{"compound": "Mg2Cu3Si", "space_group": "R-3m", "method": "MACE-MPA-0 (machine-learned potential)", "bulk modulus B [GPa]": 96}
{"compound": "Sr2Zn4AlInSi2", "space_group": "C2", "method": "DFT-PBEsol", "bulk modulus B [GPa]": 65}
{"compound": "Hf6ZnAg5", "space_group": "Cmm2", "method": "DFT-PBEsol", "bulk modulus B [GPa]": 130}
{"compound": "K2InH5", "space_group": "P4/mmm", "method": "PBEsol+D3(BJ)", "bulk modulus B [GPa]": 20}
{"compound": "BaTiN2", "space_group": "P4/nmm", "method": "WC", "bulk modulus B [GPa]": 116}
{"compound": "Lu4SnC2Sb", "space_group": "P-6m2", "method": "DFT-PBEsol", "bulk modulus B [GPa]": 95}
{"compound": "Y6AlGaN2", "space_group": "Fm-3m", "method": "DFT-PBEsol", "bulk modulus B [GPa]": 96}
{"compound": "V2PdN", "space_group": "P6_3/mmc", "method": "DFT-PBEsol", "bulk modulus B [GPa]": 239}